Relaxed structures from a DFT study of Mg in place of Ti at the 180° domain wall on (100) in tetragonal BaTiO3

They can include metastable forms and reference structures, such as a clean host or a free molecule. Learned potentials proposed many of the starting structures, and made any amorphous part.

The defect with the wall at one place (Ba36MgO108Ti35, charge -2), relaxed in r2SCAN+rVV10:
180
Lattice="8.3186 0 0 0 7.8106 0 -0.0004 0 35.1627" pbc="T T T"
Ba 4.132 0.018 0.005
Ba 8.292 0.019 0.004
O 2.057 1.97 0.023
O 6.216 1.971 0.02
Ba 4.132 3.924 0.005
Ba 8.292 3.924 0.004
O 2.056 5.876 0.025
O 6.215 5.876 0.021
O 2.102 0.018 1.965
O 6.262 0.018 1.963
O 0.088 1.971 1.966
Ti 1.924 1.972 1.956
O 4.249 1.971 1.966
Ti 6.084 1.972 1.956
O 2.102 3.923 1.965
O 6.262 3.923 1.963
O 0.088 5.876 1.966
Ti 1.924 5.877 1.955
O 4.249 5.876 1.967
Ti 6.084 5.877 1.956
Ba 4.078 0.018 3.911
Ba 8.239 0.018 3.91
O 2.106 1.971 3.911
O 6.266 1.971 3.911
Ba 4.078 3.924 3.911
Ba 8.239 3.924 3.91
O 2.107 5.876 3.911
O 6.266 5.876 3.911
O 2.098 0.019 5.854
O 6.258 0.019 5.854
O 0.091 1.971 5.858
Ti 1.92 1.971 5.866
O 4.251 1.971 5.858
Ti 6.08 1.97 5.867
O 2.098 3.923 5.854
O 6.258 3.924 5.854
O 0.09 5.876 5.858
Ti 1.92 5.876 5.866
O 4.251 5.876 5.858
Ti 6.08 5.876 5.866
Ba 4.078 0.018 7.815
Ba 8.238 0.018 7.815
O 2.105 1.971 7.796
O 6.264 1.971 7.798
Ba 4.078 3.924 7.815
Ba 8.238 3.924 7.815
O 2.106 5.876 7.795
O 6.265 5.876 7.798
O 2.1 0.019 9.743
O 6.26 0.018 9.748
O 2.1 3.923 9.743
O 6.26 3.923 9.748
O 0.085 5.876 9.75
O 4.248 5.876 9.75
O 0.086 1.971 9.751
Ti 1.922 1.971 9.778
O 4.247 1.971 9.751
Ti 6.083 1.972 9.779
Ti 1.922 5.876 9.779
Ti 6.083 5.877 9.777
Ba 4.128 0.018 11.723
Ba 8.289 0.019 11.725
O 2.057 1.971 11.687
O 6.215 1.97 11.693
Ba 4.128 3.925 11.723
Ba 8.289 3.924 11.725
O 2.056 5.876 11.681
O 6.215 5.875 11.69
O 2.007 0.021 13.63
O 6.165 0.018 13.642
O 2.007 3.921 13.63
O 6.165 3.922 13.642
Ti 2.19 1.971 13.698
O 4.027 1.971 13.662
Ti 6.345 1.973 13.701
O 8.18 1.971 13.662
Ti 2.189 5.876 13.701
O 4.03 5.876 13.657
Ti 6.344 5.879 13.697
O 8.18 5.876 13.656
Ba 0.043 0.019 15.641
Ba 4.199 0.017 15.643
O 2.017 1.971 15.585
O 6.18 1.97 15.601
Ba 0.043 3.924 15.641
Ba 4.199 3.926 15.643
O 2.012 5.877 15.564
O 6.18 5.876 15.59
O 2.03 0.027 17.523
O 2.03 3.915 17.523
O 4.055 5.876 17.547
O 6.185 0.02 17.556
Ti 2.215 1.971 17.612
O 4.04 1.971 17.569
Ti 6.364 1.972 17.623
O 8.188 1.971 17.581
O 6.185 3.921 17.556
Ti 2.209 5.876 17.625
Ti 6.361 5.877 17.609
O 8.194 5.876 17.551
O 2.05 5.876 19.435
O 2.045 1.971 19.493
O 6.183 1.971 19.521
O 6.215 5.876 19.492
Ba 0.073 3.949 19.583
Ba 4.18 3.955 19.581
Ba 0.073 7.804 19.583
Ba 4.18 7.798 19.581
O 6.217 0.042 21.493
O 2.044 0.098 21.493
Ti 2.236 1.971 21.494
O 4.089 1.971 21.493
Ti 6.359 1.971 21.493
O 8.188 1.971 21.493
O 2.045 3.844 21.493
O 6.217 3.901 21.493
Mg 2.101 5.877 21.493
O 4.286 5.877 21.493
Ti 6.245 5.876 21.493
O 8.156 5.877 21.493
Ba 0.074 3.949 23.402
Ba 4.182 3.955 23.405
Ba 0.074 7.804 23.402
Ba 4.182 7.798 23.405
O 2.047 1.971 23.492
O 6.185 1.971 23.465
O 6.217 5.876 23.494
O 2.052 5.876 23.551
O 6.189 0.02 25.429
Ti 2.218 1.972 25.374
O 4.044 1.971 25.417
Ti 6.368 1.973 25.363
O 8.191 1.971 25.405
O 6.189 3.921 25.429
Ti 2.213 5.878 25.361
O 4.058 5.876 25.439
Ti 6.365 5.878 25.377
O 8.198 5.877 25.435
O 2.034 0.027 25.463
O 2.034 3.915 25.463
Ba 0.049 0.019 27.344
Ba 4.206 0.017 27.342
Ba 0.049 3.924 27.344
Ba 4.206 3.926 27.342
O 2.021 1.971 27.401
O 6.184 1.97 27.385
O 2.015 5.876 27.421
O 6.184 5.875 27.395
O 6.18 0.018 29.339
Ti 2.202 1.972 29.287
O 4.033 1.971 29.325
Ti 6.358 1.974 29.284
O 8.187 1.971 29.325
O 6.18 3.921 29.34
Ti 2.201 5.878 29.284
O 4.035 5.876 29.33
Ti 6.357 5.879 29.288
O 8.186 5.876 29.331
O 2.023 0.021 29.352
O 2.023 3.92 29.352
Ba 0.037 0.019 31.259
Ba 4.196 0.019 31.258
O 2.012 1.97 31.295
O 6.171 1.97 31.288
Ba 0.037 3.924 31.259
Ba 4.196 3.925 31.258
O 2.009 5.876 31.3
O 6.17 5.876 31.291
O 2.007 0.018 33.243
O 6.166 0.018 33.238
Ti 2.188 1.972 33.2
O 4.024 1.971 33.223
Ti 6.345 1.972 33.2
O 8.181 1.971 33.222
O 2.007 3.922 33.243
O 6.166 3.923 33.238
Ti 2.187 5.878 33.199
O 4.025 5.876 33.224
Ti 6.345 5.877 33.201
O 8.181 5.876 33.224

The defect with the wall at one place (Ba36MgO108Ti35, charge -2), relaxed in r2SCAN+rVV10:
180
Lattice="8.3186 0 0 0 7.8106 0 -0.0004 0 35.1627" pbc="T T T"
Ba 0.001 0.019 0.001
Ba 4.159 0.019 0.001
Ba 0.001 3.925 0.001
Ba 4.159 3.925 0.001
O 2.122 0.021 1.906
O 6.282 0.02 1.919
O 0.102 1.971 1.939
O 4.268 1.972 1.939
O 2.122 3.921 1.906
O 6.282 3.923 1.919
O 0.1 5.877 1.934
O 4.268 5.877 1.933
Ti 1.939 1.973 1.976
Ti 6.103 1.972 1.978
Ti 1.94 5.878 1.979
Ti 6.104 5.877 1.974
O 2.118 5.877 3.841
Ba 4.087 0.019 3.918
Ba 8.248 0.017 3.92
O 2.112 1.971 3.862
O 6.268 1.972 3.877
Ba 4.087 3.924 3.918
Ba 8.248 3.926 3.92
O 6.268 5.877 3.867
O 2.1 0.028 5.799
O 6.263 0.021 5.833
O 0.089 1.972 5.846
O 2.1 3.916 5.799
O 6.263 3.922 5.833
O 0.074 5.877 5.824
O 4.254 5.877 5.827
Ti 1.914 1.971 5.889
O 4.26 1.972 5.857
Ti 6.083 1.971 5.9
Ti 1.92 5.876 5.902
Ti 6.087 5.876 5.887
O 2.079 5.877 7.712
O 2.085 1.972 7.77
O 6.265 1.971 7.798
O 6.233 5.876 7.768
Ba 4.056 3.95 7.861
Ba 8.267 3.955 7.858
Ba 4.056 7.805 7.861
Ba 8.267 7.799 7.858
O 6.231 0.04 9.769
O 2.084 0.099 9.769
O 0.04 1.971 9.77
Ti 1.893 1.972 9.77
O 4.259 1.971 9.77
Ti 6.089 1.975 9.77
O 2.084 3.845 9.77
O 6.231 3.899 9.769
Mg 2.027 5.877 9.77
O 4.292 5.876 9.769
Ti 6.203 5.881 9.771
O 8.162 5.876 9.769
O 6.263 1.969 11.741
Ba 4.054 3.951 11.68
Ba 8.265 3.956 11.682
Ba 4.054 7.805 11.68
Ba 8.266 7.799 11.682
O 2.082 1.972 11.769
O 2.077 5.878 11.828
O 6.231 5.875 11.769
Ti 6.08 1.976 13.641
Ti 1.916 5.876 13.637
O 2.095 0.028 13.74
O 6.258 0.018 13.705
O 0.085 1.971 13.694
Ti 1.91 1.971 13.651
O 4.256 1.971 13.681
O 2.095 3.916 13.739
O 6.258 3.92 13.705
O 0.07 5.877 13.715
O 4.25 5.877 13.711
Ti 6.083 5.881 13.655
Ba 4.079 0.02 15.621
Ba 8.242 0.017 15.619
Ba 4.079 3.925 15.621
Ba 8.242 3.926 15.619
O 2.108 1.972 15.677
O 6.263 1.97 15.66
O 2.113 5.877 15.698
O 6.263 5.875 15.671
O 2.106 0.022 17.628
O 6.267 0.019 17.615
O 0.095 1.971 17.601
Ti 1.926 1.971 17.563
O 4.26 1.971 17.601
Ti 6.089 1.973 17.561
O 2.106 3.922 17.628
O 6.267 3.922 17.615
O 0.093 5.877 17.605
Ti 1.927 5.876 17.56
O 4.261 5.877 17.607
Ti 6.09 5.878 17.566
Ba 4.09 0.019 19.535
Ba 8.252 0.019 19.534
Ba 4.09 3.924 19.535
Ba 8.252 3.924 19.534
O 2.116 1.971 19.571
O 6.276 1.971 19.564
O 2.119 5.877 19.576
O 6.277 5.876 19.567
O 2.121 0.019 21.519
O 6.281 0.019 21.514
O 0.104 1.971 21.499
Ti 1.94 1.973 21.477
O 4.266 1.971 21.499
Ti 6.102 1.972 21.477
O 2.121 3.923 21.518
O 6.281 3.924 21.514
O 0.104 5.877 21.5
Ti 1.941 5.878 21.476
O 4.266 5.877 21.5
Ti 6.102 5.877 21.478
Ba 4.155 0.019 23.444
Ba 8.315 0.019 23.444
Ba 4.155 3.924 23.444
Ba 8.315 3.925 23.444
O 2.072 1.971 23.462
O 6.232 1.971 23.459
O 2.072 5.876 23.463
O 6.232 5.876 23.46
O 2.026 0.018 25.403
O 6.185 0.018 25.402
Ti 2.204 1.973 25.395
O 4.04 1.972 25.405
Ti 6.363 1.973 25.395
O 8.198 1.971 25.405
O 2.026 3.923 25.403
O 6.185 3.923 25.402
Ti 2.205 5.878 25.395
O 4.041 5.877 25.406
Ti 6.363 5.878 25.395
O 8.198 5.877 25.406
O 2.023 1.971 27.35
O 6.182 1.97 27.35
O 2.022 5.876 27.35
Ba 0.05 0.02 27.35
Ba 4.209 0.019 27.35
Ba 0.05 3.925 27.35
Ba 4.208 3.925 27.35
O 6.182 5.875 27.35
O 2.03 0.018 29.293
O 6.189 0.018 29.294
Ti 2.208 1.973 29.306
O 4.038 1.971 29.297
Ti 6.367 1.975 29.306
O 8.196 1.971 29.297
O 2.03 3.923 29.293
O 6.189 3.922 29.294
Ti 2.208 5.878 29.307
O 4.038 5.877 29.297
Ti 6.367 5.88 29.306
O 8.196 5.877 29.297
O 2.023 1.971 31.235
O 6.183 1.97 31.238
O 2.023 5.876 31.234
O 6.183 5.876 31.237
Ba 0.051 0.02 31.254
Ba 4.209 0.02 31.255
Ba 0.051 3.925 31.254
Ba 4.209 3.925 31.255
O 2.029 0.019 33.183
O 6.187 0.019 33.187
Ti 2.206 1.973 33.218
O 4.043 1.972 33.191
Ti 6.365 1.972 33.219
O 8.2 1.972 33.191
O 2.029 3.923 33.183
O 6.187 3.923 33.187
Ti 2.207 5.878 33.219
O 4.044 5.877 33.19
Ti 6.364 5.877 33.217
O 8.2 5.877 33.19
O 2.072 1.971 35.126
O 6.232 1.971 35.133
O 2.073 5.876 35.12
O 6.232 5.876 35.13

The defect with the wall at one place (Ba36MgO108Ti35, charge -2), relaxed in r2SCAN+rVV10:
180
Lattice="8.3186 0 0 0 7.8106 0 -0.0004 0 35.1627" pbc="T T T"
Ba 4.142 0.02 0.002
Ba 8.301 0.02 0.001
O 2.062 1.971 0.001
O 6.221 1.972 0.001
Ba 4.141 3.925 0.002
Ba 8.302 3.925 0.001
O 2.062 5.877 0.001
O 6.221 5.877 0.001
O 2.111 0.019 1.943
O 6.27 0.019 1.944
O 2.11 3.924 1.943
O 6.271 3.924 1.944
O 0.096 1.972 1.954
Ti 1.931 1.973 1.961
O 4.256 1.972 1.954
Ti 6.092 1.973 1.96
O 0.096 5.877 1.954
Ti 1.931 5.878 1.96
O 4.256 5.877 1.954
Ti 6.092 5.878 1.961
Ba 4.085 0.019 3.908
Ba 8.245 0.019 3.908
O 2.112 1.972 3.889
O 6.271 1.972 3.892
Ba 4.085 3.925 3.908
Ba 8.245 3.925 3.908
O 2.113 5.877 3.888
O 6.272 5.877 3.891
O 2.104 0.021 5.833
O 6.263 0.02 5.838
O 0.095 1.972 5.847
O 4.256 1.972 5.848
O 2.103 3.924 5.833
O 6.264 3.925 5.838
O 0.095 5.878 5.846
O 4.257 5.877 5.846
Ti 1.925 1.972 5.872
Ti 6.086 1.972 5.873
Ti 1.925 5.877 5.873
Ti 6.087 5.877 5.872
Ba 4.082 0.019 7.816
Ba 8.243 0.02 7.816
O 2.109 1.972 7.778
O 6.267 1.972 7.784
Ba 4.082 3.925 7.816
Ba 8.243 3.925 7.816
O 2.111 5.878 7.772
O 6.269 5.877 7.781
O 2.102 0.022 9.724
O 6.264 0.02 9.737
O 0.088 1.972 9.746
O 4.253 1.972 9.746
O 2.102 3.922 9.724
O 6.264 3.923 9.737
O 0.084 5.878 9.74
O 4.255 5.877 9.741
Ti 1.925 1.972 9.786
Ti 6.088 1.973 9.79
Ti 1.923 5.877 9.789
Ti 6.09 5.878 9.785
Ba 4.13 0.017 11.731
Ba 8.292 0.02 11.735
O 2.061 1.973 11.675
O 6.22 1.971 11.69
Ba 4.13 3.927 11.731
Ba 8.292 3.925 11.735
O 2.062 5.878 11.654
O 6.223 5.877 11.68
O 2.011 0.029 13.613
O 6.167 0.02 13.646
O 2.011 3.917 13.613
O 6.167 3.921 13.646
O 4.047 5.878 13.643
O 8.185 5.877 13.646
Ti 2.201 1.971 13.707
O 4.032 1.972 13.664
Ti 6.348 1.974 13.717
O 8.178 1.972 13.677
Ti 2.195 5.876 13.72
Ti 6.345 5.879 13.703
O 2.045 5.878 15.529
O 2.039 1.973 15.587
O 6.176 1.971 15.615
O 6.209 5.877 15.586
Ba 0.065 3.95 15.677
Ba 4.172 3.956 15.675
Ba 0.064 7.805 15.677
Ba 4.173 7.799 15.675
O 6.212 0.042 17.587
O 2.038 0.1 17.586
Ti 2.231 1.972 17.588
O 4.084 1.972 17.587
Ti 6.354 1.972 17.589
O 8.182 1.972 17.587
O 2.039 3.845 17.586
O 6.212 3.902 17.587
Mg 2.097 5.878 17.587
O 4.28 5.878 17.587
Ti 6.24 5.877 17.587
O 8.15 5.877 17.586
Ba 0.071 3.95 19.496
Ba 4.178 3.956 19.499
Ba 0.071 7.805 19.497
Ba 4.178 7.799 19.499
O 2.044 1.972 19.586
O 6.182 1.972 19.558
O 2.049 5.878 19.645
O 6.214 5.877 19.588
O 6.187 0.021 21.523
Ti 2.217 1.972 21.469
O 4.042 1.972 21.51
Ti 6.366 1.972 21.458
O 8.19 1.972 21.499
O 6.187 3.922 21.523
Ti 2.211 5.878 21.455
O 4.057 5.877 21.532
Ti 6.363 5.878 21.471
O 8.196 5.877 21.529
O 2.032 0.028 21.556
O 2.032 3.916 21.556
Ba 0.049 0.02 23.438
Ba 4.206 0.018 23.436
Ba 0.049 3.925 23.438
Ba 4.206 3.927 23.436
O 2.022 1.972 23.494
O 6.184 1.972 23.478
O 2.016 5.877 23.515
O 6.184 5.877 23.489
O 2.025 0.022 25.445
O 6.183 0.02 25.433
Ti 2.204 1.973 25.381
O 4.035 1.972 25.419
Ti 6.36 1.973 25.378
O 8.189 1.972 25.418
O 2.025 3.922 25.445
O 6.183 3.923 25.433
Ti 2.203 5.878 25.378
O 4.037 5.878 25.423
Ti 6.359 5.878 25.383
O 8.188 5.877 25.424
Ba 0.042 0.02 27.352
Ba 4.2 0.02 27.351
O 2.014 1.972 27.388
O 6.174 1.971 27.381
Ba 0.042 3.925 27.351
Ba 4.2 3.926 27.351
O 2.012 5.877 27.393
O 6.173 5.877 27.384
O 2.02 0.02 29.332
O 6.179 0.019 29.328
Ti 2.199 1.973 29.295
O 4.029 1.972 29.318
Ti 6.356 1.974 29.293
O 8.186 1.972 29.318
O 2.02 3.924 29.332
O 6.179 3.923 29.328
Ti 2.198 5.879 29.293
O 4.029 5.877 29.319
Ti 6.356 5.88 29.295
O 8.185 5.877 29.319
Ba 0.039 0.02 31.258
Ba 4.198 0.02 31.258
O 2.012 1.971 31.275
O 6.171 1.971 31.273
Ba 0.039 3.925 31.258
Ba 4.197 3.926 31.258
O 2.011 5.877 31.277
O 6.171 5.876 31.273
O 2.013 0.019 33.222
O 6.173 0.019 33.22
Ti 2.192 1.973 33.206
O 4.028 1.972 33.211
Ti 6.351 1.973 33.205
O 8.187 1.972 33.211
O 2.014 3.924 33.221
O 6.172 3.924 33.22
Ti 2.193 5.879 33.205
O 4.029 5.877 33.212
Ti 6.351 5.878 33.206
O 8.186 5.877 33.211

The defect with the wall at one place (Ba36MgO108Ti35, charge -2), relaxed in r2SCAN+rVV10:
180
Lattice="8.3186 0 0 0 7.8106 0 -0.0004 0 35.1627" pbc="T T T"
Ba 4.145 0.02 0.002
Ba 8.305 0.02 0.001
O 2.066 1.972 0.001
O 6.225 1.971 0.001
Ba 4.146 3.925 0.002
Ba 8.305 3.925 0.001
O 2.066 5.877 0.001
O 6.225 5.877 0.001
O 2.117 0.019 1.944
O 6.277 0.019 1.945
O 2.117 3.924 1.944
O 6.276 3.924 1.945
O 0.102 1.972 1.955
Ti 1.938 1.973 1.961
O 4.262 1.972 1.955
Ti 6.098 1.973 1.961
O 0.101 5.877 1.954
Ti 1.938 5.878 1.961
O 4.262 5.877 1.955
Ti 6.098 5.878 1.96
Ba 4.093 0.02 3.909
Ba 8.253 0.019 3.909
O 2.12 1.972 3.89
O 6.279 1.972 3.892
Ba 4.093 3.925 3.909
Ba 8.253 3.925 3.909
O 2.12 5.877 3.889
O 6.279 5.877 3.892
O 2.114 0.02 5.834
O 6.274 0.02 5.838
O 0.105 1.972 5.848
O 4.266 1.972 5.848
O 2.114 3.924 5.834
O 6.274 3.924 5.838
O 0.105 5.877 5.848
O 4.267 5.877 5.847
Ti 1.935 1.972 5.873
Ti 6.096 1.972 5.874
Ti 1.936 5.877 5.874
Ti 6.097 5.877 5.872
Ba 4.093 0.02 7.816
Ba 8.254 0.019 7.816
O 2.121 1.972 7.778
O 6.279 1.972 7.784
Ba 4.093 3.925 7.816
Ba 8.254 3.925 7.816
O 2.123 5.878 7.773
O 6.281 5.877 7.782
O 2.112 0.022 9.722
O 6.273 0.02 9.735
O 0.101 1.972 9.748
O 4.267 1.972 9.749
O 2.112 3.922 9.722
O 6.273 3.923 9.735
O 0.099 5.877 9.744
O 4.269 5.877 9.744
Ti 1.932 1.972 9.787
Ti 6.096 1.973 9.79
Ti 1.933 5.877 9.79
Ti 6.098 5.878 9.785
Ba 4.09 0.019 11.729
Ba 8.253 0.019 11.733
O 2.113 1.973 11.672
O 6.272 1.971 11.688
Ba 4.09 3.926 11.729
Ba 8.252 3.925 11.733
O 2.122 5.878 11.652
O 6.277 5.877 11.679
O 2.108 0.028 13.612
O 6.272 0.022 13.647
O 2.108 3.917 13.612
O 6.272 3.92 13.647
O 0.084 5.877 13.64
O 4.269 5.877 13.638
O 0.095 1.972 13.663
Ti 1.926 1.972 13.701
O 4.262 1.972 13.659
Ti 6.088 1.974 13.71
Ti 1.932 5.877 13.715
Ti 6.106 5.88 13.697
O 2.092 5.878 15.524
O 2.08 1.973 15.582
O 6.224 1.971 15.611
O 6.244 5.877 15.582
Ba 8.311 3.948 15.678
Ba 4.101 3.956 15.667
Ba 4.101 7.8 15.667
Ba 8.311 7.807 15.678
O 6.195 0.043 17.583
O 2.021 0.1 17.58
Ti 2.214 1.973 17.588
O 4.074 1.972 17.586
Ti 6.336 1.972 17.588
O 8.172 1.972 17.592
O 2.021 3.844 17.581
O 6.195 3.901 17.583
Mg 2.067 5.878 17.583
O 4.274 5.877 17.581
Ti 6.22 5.878 17.581
O 8.144 5.877 17.587
Ba 0.059 3.951 19.495
Ba 4.167 3.956 19.497
Ba 0.059 7.804 19.495
Ba 4.167 7.799 19.497
O 2.036 1.972 19.585
O 6.171 1.972 19.558
O 2.042 5.877 19.643
O 6.203 5.877 19.586
O 6.179 0.021 21.522
Ti 2.208 1.973 21.468
O 4.034 1.972 21.509
Ti 6.358 1.973 21.458
O 8.182 1.972 21.497
O 6.179 3.922 21.522
Ti 2.202 5.878 21.452
O 4.048 5.877 21.53
Ti 6.354 5.878 21.468
O 8.188 5.877 21.527
O 2.024 0.028 21.555
O 2.024 3.916 21.555
Ba 0.042 0.02 23.436
Ba 4.199 0.018 23.435
Ba 0.042 3.925 23.436
Ba 4.199 3.927 23.435
O 2.015 1.972 23.493
O 6.177 1.972 23.477
O 2.009 5.877 23.514
O 6.178 5.877 23.488
O 2.02 0.022 25.444
O 6.177 0.02 25.432
Ti 2.199 1.973 25.381
O 4.03 1.972 25.418
Ti 6.354 1.973 25.378
O 8.183 1.972 25.417
O 2.02 3.922 25.444
O 6.177 3.923 25.432
Ti 2.198 5.878 25.377
O 4.032 5.877 25.422
Ti 6.353 5.878 25.381
O 8.183 5.877 25.423
Ba 0.038 0.02 27.351
Ba 4.196 0.02 27.35
O 2.011 1.972 27.387
O 6.17 1.971 27.381
Ba 0.038 3.926 27.351
Ba 4.196 3.926 27.35
O 2.008 5.877 27.393
O 6.17 5.877 27.384
O 2.018 0.02 29.332
O 6.177 0.019 29.328
Ti 2.196 1.973 29.294
O 4.027 1.972 29.318
Ti 6.354 1.974 29.293
O 8.184 1.972 29.317
O 2.018 3.923 29.332
O 6.177 3.923 29.328
Ti 2.196 5.879 29.292
O 4.027 5.877 29.319
Ti 6.354 5.879 29.294
O 8.183 5.877 29.319
Ba 0.039 0.02 31.258
Ba 4.197 0.02 31.258
O 2.012 1.972 31.276
O 6.171 1.971 31.273
Ba 0.039 3.925 31.258
Ba 4.197 3.926 31.258
O 2.011 5.877 31.277
O 6.171 5.877 31.274
O 2.015 0.019 33.222
O 6.174 0.019 33.221
Ti 2.194 1.973 33.206
O 4.03 1.972 33.211
Ti 6.353 1.973 33.206
O 8.188 1.972 33.211
O 2.015 3.924 33.222
O 6.174 3.924 33.221
Ti 2.194 5.879 33.205
O 4.03 5.877 33.212
Ti 6.353 5.878 33.206
O 8.188 5.877 33.211

The defect with the wall at one place (Ba36MgO108Ti35, charge -2), relaxed in r2SCAN+rVV10:
180
Lattice="8.3186 0 0 0 7.8106 0 -0.0004 0 35.1627" pbc="T T T"
Ba 4.144 0.02 0.002
Ba 8.304 0.02 0.002
O 2.065 1.972 0.002
O 6.224 1.972 0.002
Ba 4.144 3.925 0.002
Ba 8.304 3.925 0.002
O 2.065 5.877 0.002
O 6.224 5.877 0.002
O 2.115 0.019 1.945
O 6.275 0.019 1.946
O 2.115 3.924 1.945
O 6.275 3.924 1.946
O 0.101 1.972 1.956
Ti 1.936 1.973 1.961
O 4.261 1.972 1.956
Ti 6.096 1.973 1.961
O 0.1 5.877 1.955
Ti 1.936 5.878 1.961
O 4.261 5.877 1.955
Ti 6.097 5.878 1.961
Ba 4.092 0.02 3.909
Ba 8.252 0.019 3.909
O 2.118 1.972 3.891
O 6.278 1.972 3.893
Ba 4.092 3.925 3.909
Ba 8.252 3.925 3.909
O 2.119 5.877 3.89
O 6.278 5.877 3.893
O 2.112 0.02 5.835
O 6.273 0.02 5.84
O 0.104 1.972 5.849
O 4.266 1.972 5.85
O 2.112 3.924 5.835
O 6.273 3.925 5.84
O 0.103 5.877 5.848
O 4.266 5.878 5.848
Ti 1.934 1.972 5.873
Ti 6.095 1.972 5.874
Ti 1.934 5.877 5.874
Ti 6.096 5.877 5.873
Ba 4.092 0.019 7.816
Ba 8.253 0.019 7.817
O 2.12 1.972 7.779
O 6.279 1.972 7.786
Ba 4.092 3.925 7.816
Ba 8.253 3.925 7.817
O 2.122 5.878 7.774
O 6.28 5.877 7.783
O 2.111 0.023 9.723
O 6.272 0.02 9.735
O 0.101 1.972 9.75
O 4.266 1.972 9.75
O 2.111 3.922 9.723
O 6.272 3.923 9.735
O 0.099 5.877 9.745
O 4.267 5.877 9.744
Ti 1.932 1.972 9.787
Ti 6.095 1.973 9.789
Ti 1.933 5.877 9.79
Ti 6.096 5.878 9.786
Ba 4.089 0.02 11.731
Ba 8.251 0.017 11.732
O 2.117 1.973 11.674
O 6.272 1.971 11.689
Ba 4.089 3.925 11.731
Ba 8.251 3.927 11.732
O 2.122 5.878 11.653
O 6.271 5.877 11.679
O 2.107 0.029 13.612
O 6.271 0.02 13.645
O 2.107 3.917 13.612
O 6.271 3.921 13.645
O 0.083 5.877 13.636
O 4.262 5.878 13.64
O 0.097 1.972 13.657
Ti 1.923 1.971 13.699
O 4.268 1.972 13.67
Ti 6.092 1.974 13.709
Ti 1.928 5.877 13.714
Ti 6.096 5.88 13.698
O 2.089 5.878 15.524
O 2.095 1.973 15.581
O 6.279 1.971 15.608
O 6.247 5.877 15.581
Ba 4.072 3.951 15.672
Ba 8.283 3.956 15.67
Ba 4.072 7.805 15.672
Ba 8.283 7.799 15.67
O 6.255 0.043 17.584
O 2.111 0.1 17.586
O 0.058 1.972 17.581
Ti 1.917 1.972 17.579
O 4.277 1.972 17.574
Ti 6.113 1.972 17.578
O 2.11 3.844 17.586
O 6.255 3.901 17.584
Mg 2.065 5.878 17.584
O 4.305 5.877 17.58
Ti 6.23 5.878 17.585
O 8.175 5.877 17.586
Ba 4.139 3.948 19.489
Ba 0.03 3.955 19.499
Ba 0.031 7.8 19.499
Ba 4.138 7.807 19.489
O 2.051 1.972 19.584
O 6.226 1.972 19.555
O 2.038 5.877 19.642
O 6.206 5.877 19.584
O 6.178 0.023 21.52
Ti 2.205 1.972 21.465
O 4.036 1.972 21.504
Ti 6.362 1.972 21.456
O 8.188 1.972 21.507
O 6.178 3.921 21.52
Ti 2.199 5.878 21.452
O 4.047 5.877 21.526
Ti 6.344 5.878 21.469
O 8.181 5.878 21.529
O 2.022 0.028 21.554
O 2.022 3.917 21.554
Ba 0.041 0.019 23.437
Ba 4.197 0.019 23.433
Ba 0.041 3.926 23.437
Ba 4.197 3.925 23.433
O 2.018 1.972 23.494
O 6.177 1.972 23.479
O 2.009 5.877 23.514
O 6.173 5.877 23.488
O 2.019 0.022 25.444
O 6.176 0.02 25.432
Ti 2.199 1.973 25.38
O 4.03 1.972 25.418
Ti 6.354 1.973 25.377
O 8.183 1.972 25.417
O 2.019 3.922 25.444
O 6.176 3.923 25.432
Ti 2.198 5.878 25.377
O 4.031 5.877 25.422
Ti 6.351 5.878 25.381
O 8.18 5.878 25.423
Ba 0.038 0.02 27.351
Ba 4.196 0.02 27.35
O 2.01 1.972 27.388
O 6.17 1.971 27.382
Ba 0.037 3.925 27.351
Ba 4.196 3.925 27.35
O 2.007 5.877 27.393
O 6.168 5.877 27.385
O 2.017 0.02 29.332
O 6.176 0.019 29.328
Ti 2.196 1.973 29.294
O 4.026 1.972 29.318
Ti 6.353 1.974 29.293
O 8.183 1.972 29.318
O 2.017 3.924 29.332
O 6.176 3.924 29.328
Ti 2.195 5.879 29.293
O 4.026 5.877 29.319
Ti 6.353 5.879 29.294
O 8.182 5.877 29.319
Ba 0.038 0.02 31.258
Ba 4.196 0.02 31.258
O 2.011 1.972 31.276
O 6.17 1.971 31.274
Ba 0.038 3.925 31.258
Ba 4.196 3.925 31.258
O 2.01 5.877 31.278
O 6.17 5.877 31.275
O 2.014 0.019 33.223
O 6.173 0.019 33.222
Ti 2.193 1.973 33.206
O 4.029 1.972 33.212
Ti 6.352 1.973 33.206
O 8.187 1.972 33.212
O 2.014 3.924 33.223
O 6.173 3.924 33.222
Ti 2.193 5.879 33.206
O 4.029 5.877 33.212
Ti 6.351 5.878 33.206
O 8.187 5.877 33.212
